DFT results

Compound & Symmetry & System & Theory & Remark & Result & expt. \\
\hline
Ba4CaAl5Sn & P-6m2 & neutral Al vacancy (3-fold site), 33-atom cell, from the pure elements & MACE-MPA-0 (machine-learned potential) & - & formation energy 1.06 eV & - \\
Cd2Hg2ZnSe5 & I-4m2 & - & vdW-DF-cx & - & formation energy -0.43 eV per atom & - \\
Pb4SnTe5 & Immm & (100) surface, 4.5 Å film & r2SCAN & - & electron affinity 3.51 eV & - \\
trigonal SnGeTe3 & P-31m & ultrathin sheet, 2-layer slab & r2SCAN+rVV10 & - & work function 4.94 eV & - \\
SrCa2Zn2 & Cmmm & (100) surface, 6.6 Å film & r2SCAN+SOC & doubtful: it includes the strain energy of another functional's geometry & surface energy 0.64 J/m² & - \\
EuRhSi3 & I4mm & - & r2SCAN & - & density of states within about 0.4 eV of the Fermi level 1.032 states/eV per atom; spin polarisation near the Fermi level 71.77 %; largest spin moment on one atom 6.362 μB & - \\
monoclinic Sc6InAl5 intermetallic & C2/m & Ga-for-Al substitution (site 3 of 3), on 1 of 10 sublattice sites & r2SCAN & - & lattice constant a 8.334 Å; lattice constant b 14.43 Å; lattice constant c 4.812 Å; mean distance from the doped site to its 8 nearest neighbours 2.895 Å; change in volume per atom -0.172 % & - \\
orthorhombic vanadium gallium oxide (VGaO3) & Cmcm & - & PBEsol+DMFT & not the ground state & largest lasting moment of a d shell in the paramagnet 1.970 μB; largest instantaneous moment of a d shell 2.155 μB & - \\
tetragonal Np2Ni2In intermetallic & P4/mbm & (100) face, 3.5 Å slab & r2SCAN & not the ground state; doubtful: it includes the strain energy of another functional's geometry & surface energy 1.21 J/m² & - \\
tetragonal iron rhodium sulfide (FeRh2S4) & I41/amd & Cr-for-Fe substitution, on 1 of 4 sublattice sites & HSE06 & - & net spin moment of the cell 16 μB; largest spin moment on one atom 3.415 μB & - \\
monoclinic ordered GaAs0.25Sb0.75 & Cm & Al-for-Ga substitution (site 2 of 6), 12.5% Al doping & evGW0@r2SCAN & - & computed widest gap near the Fermi level 0.886 eV; computed gap between filled and empty levels 0.886 eV & undoped GaAs0.25Sb0.75 (alloy, F-43m): band gap 0.68 eV (polycrystal, 300 K, optical) \\
BaSr2Au6 intermetallic & - & thin (10-10)-oriented layer, ~7 Å thick ({11-20} of the parent hexagonal lattice), outermost Au replaced by Pt & LDA & - & computed band gap 0.00 eV & - \\
stannite Ag2CdGeSe4 & I-42m & - & HSE06 & - & computed smallest direct gap 0.874 eV & - \\
Ba2Ca2Sn2AsP3 & Cm & - & MACE-MPA-0 (machine-learned potential) & - & formation energy -0.83 eV per atom & - \\
LiYbPb & - & (11-20) film, about 10 Å thick, with Au for the outermost Li & r2SCAN & doubtful & density of states within about 0.2 eV of the Fermi level 2.527 states/eV per atom & - \\
orthorhombic barium indium silicide (Ba5InSi2) & Fmmm & Al-for-In substitution, on 1 of 4 sublattice sites & r2SCAN & - & density of states within about 0.4 eV of the Fermi level 0.820 states/eV per atom & - \\
BaNiO3 & P63mc & (11-20) surface, 11.2 Å film & HSE06 & - & ionization energy 6.41 eV & - \\
trigonal CoAu2AgIn intermetallic & P3m1 & (11-20) face, 4.3 Å slab & PBEsol & doubtful: the cells may differ in a second way, such as a distortion that only some of them made, so their differences needn't come from the stated change & work function 4.42 eV & - \\
cubic VWCr2 intermetallic & Fm-3m & - & MACE-MPA-0 (machine-learned potential) & - & formation energy -0.07 eV per atom & - \\
monoclinic indium hafnium selenide (In2HfSe3) & P21/m & ultrathin sheet, number of layers: 1 & r2SCAN+rVV10 & - & ionization energy 4.38 eV & - \\
orthorhombic ordered CrTeBr0.5I0.5 & Pmm2 & - & rVV10 & - & computed band gap 0.00 eV & - \\
tetragonal hafnium selenide (Hf3Se2) & I4/mmm & - & optB86b-vdW & - & computed band gap 0.00 eV & - \\
Mn4Fe2GeSi & P-4m2 & - & PBEsol & doubtful & volume 11.0 Å³ per atom & - \\
trigonal Cd2OS & P3m1 & neutral vacant Cd site (next to 1 O), 36-atom supercell, elemental reference states & PBEsol & - & formation energy 3.25 eV & - \\
tetragonal lanthanum silver silicide (LaAg2Si2) & I4/mmm & - & HSE06 & - & computed band gap 0.00 eV & - \\
monoclinic Zn4Sb3PI4 & Cm & - & rev-vdW-DF2 & - & density 4.968 g/cm³; mean distance to the nearest neighbour 2.576 Å; lattice constant a 9.032 Å; lattice constant b 8.212 Å; lattice constant c 10.74 Å; β of the conventional cell 102.1 ° & - \\
Ca12Ag11PdAl18 & Cm & - & LDA & - & density of states within about 0.4 eV of the Fermi level 0.497 states/eV per atom & - \\
monoclinic iron zirconium bromide (FeZrBr6) & C2/m & Cr-for-Fe substitution, on 1 of 4 sublattice sites & PET-OMat-S (machine-learned potential) & doubtful: it includes the strain energy of another functional's geometry & substitution energy -0.93 eV & - \\
TiSiSb & P4/nmm & (100) surface, 9.0 Å film & r2SCAN & - & work function 4.36 eV & - \\
tetragonal silver cadmium iodide & I-42m & neutral vacant I site, 35-atom supercell, elemental reference states & PET-MAD-S 1.6+D3(BJ) (machine-learned potential) & - & formation energy 2.80 eV & - \\
orthorhombic TiRh6Al5 intermetallic & Cmmm & (010) face, 19.0 Å slab & LDA & - & density of states within about 0.2 eV of the Fermi level 0.440 states/eV per atom & - \\
rhombohedral zirconium titanium carbide (Zr6TiC7) & R-3m & neutral vacant Zr site (site 1 of 3), 42-atom supercell, elemental reference states & SevenNet-0 (machine-learned potential) & - & formation energy 7.65 eV & - \\